rhombohedral Cd₅Te₃Se₂ (No. 160), anion: Se by rev-vdW-DF2 → energy of hydrolysis to H2Se 0.51 eV per H₂O
orthorhombic U₂OSe₂ (No. 19), anion: Se by r2SCAN+rVV10 → energy of hydrolysis to H2Se -0.25 eV per H₂O
orthorhombic CsScSnSe₃ (No. 63), anion: Se by r2SCAN+rVV10 → energy of hydrolysis to H2Se -0.54 eV per H₂O